## Ge3 Si11 in Cm, Mg replacing Si (site 4 of 11), 9.09% Mg substitution
AM05 results
computed highest occupied to lowest unoccupied eigenvalue gap: 0.000 eV

## C1 Ge1 Si1 Sn1 in I212121, neutral Ge-on-Sn antisite, periodic cell with 32 atoms
HSE06 results
maximum host-atom displacement: 0.148 Å

## IrSiTe in P21/c, (010) surface, 9.4 Å film
HSEsol results
computed E_gap: 0.4 eV

## Sc2H2ClBr3 in P3m1, neutral H vacancy (site 2 of 2), 32-atom cell
HSE06+D3 results
mean outward NN displacement Δr around the defect: 0.063 Å
maximum host-atom displacement: 0.063 Å